Calculated properties

Q: What does r²SCAN give for NaIrF$_{6}$ (space group #148) (remark: doubtful: the cells may be in different spin or electronic states, so their differences needn't come from the stated change)?
A: The shortest distance from F to its first shell of neighbours is 1.889 Å and the longest distance from F to its first shell of neighbours is 1.889 Å.

Task: estimate the r2SCAN+D3(BJ) result for LiSO$_{3}$F (space group #12).
Answer: shortest distance from F to its first shell of neighbours 1.571 Å and longest distance from F to its first shell of neighbours 1.571 Å

Q: What does r²SCAN give for Cs$_{5}$F$_{4}$Cl (space group #12)?
A: The shortest distance from F to its first shell of neighbours is 2.943 Å and the longest distance from F to its first shell of neighbours is 3.349 Å.

Task: estimate the HSE06 result for ThNF (space group #166) (+2.25% biaxial strain parallel to (0001)) (remark: doubtful: two programs disagree under PBEsol).
Answer: shortest distance from F to its first shell of neighbours 2.608 Å